## hexagonal W-Pd compound WPd$_3$ (space group P6$_3$/mmc, No. 194)
BEEF-vdW results
lowest optical phonon frequency at Γ (imaginary shown as negative): 88.90 cm⁻¹

## monoclinic Cu$_2$CaSnSe$_3$S (space group Cm, No. 8)
DFT (PBEsol) results
lowest optical phonon frequency at Γ (imaginary shown as negative): 36.04 cm⁻¹